Computed values

Compound, Space group, Case, Method, Remark, CBM effective mass [m₀]
HfGe2Si3N8, Cc, -, r2SCAN meta-GGA, -, 0.42
Pb2MgGeS4, Pmm2, -, r2SCAN meta-GGA, doubtful, 0.12
Pb4Hf3O10, I4/mmm, -, mTASK, -, 0.44
NaCN, Cc, pressure: 0.5 GPa, WC, -, 0.93
AgAuPbO2, C2/c, -, LAK, -, 0.45
arsenopyrite-type IrN2, -, biaxially strained by -0.75% in the (100) plane, DFT (PBEsol), -, 1.49
Sr2MgH6, P-3m1, uniaxial strain ∥ [11-20]: +1%, r2SCAN meta-GGA, doubtful, 0.43
LaGaO3, Pm-3m, -, rSCAN, -, 0.62
YGaI2Cl2, P-1, biaxially strained by +2% in the (001) plane, HSE06 hybrid DFT, doubtful, 1.28
C14H14N4O6, P-1, pressure: 1.5 GPa, HSE06+D3(BJ), doubtful, 3.51
RbTaCl6, Cmme, pressure: 2.5 GPa, rVV10, doubtful, 2.81
Cs2MgSnSe4, I-42m, -, WC, -, 0.29
C8H12, C2/c, at 6 GPa, HISS, -, 0.90
ZnP2, Pna21, pressure: 20 GPa, HSE06 hybrid DFT, -, 0.41
RuO4, C2/c, -, r2SCAN+D3(BJ), -, 2.37
delafossite AgScO2, -, -, mTASK, -, 0.61
InB2Al2P5, C2221, -, r2SCAN meta-GGA, -, 0.41
CO2, Pbcn, pressure: 1.5 GPa, vdW-DF2, -, 0.73
YCdAsO, P4/nmm, -, DFT (PBEsol), -, 0.14
Hg3Bi2S2Cl8, C2/m, -, DFT-LDA, -, 1.42
Ba2TiSnO6, Fm-3m, -, DFT (PBEsol), -, 0.47
C5H8O3, C2/c, -, r2SCAN+D3(BJ), -, 3.10
Na8Mo2N4SO3, P1, pressure: 7.5 GPa, r2SCAN meta-GGA, -, 1.40
Ca2As2O7, P-1, -, DFT (PBEsol), -, 0.51
LiAsO2, P4/nmm, -, MGGAC, -, 0.29
spinel ZnGa2O4, Fd-3m, "uniaxial strain ∥ [001]: +1.6%, transverse dimensions constant", DFT-LDA, -, 0.23
Ac2SiI2, P-3m1, biaxially strained by -2% in the (0001) plane, rMS-RPBEl, -, 0.29
C4H8N2O2Se, P-1, -, rVV10, doubtful, 3.45
NaS, Cmce, +0.75% [100]/[010] shear strain, DFT (PBEsol), doubtful: it relaxed to a cell whose proportions differ from the given one's by over 8%, 0.56
Sr2GeO2S2, C2/m, -, r2SCAN meta-GGA, doubtful: the result may have an error that comes from the set-up or the analysis, 0.69
In4Te2SeS, R3m, -, r2SCAN+D4, -, 0.12
RbTe, P-62m, at 2 GPa, HSE06 hybrid DFT, -, 0.19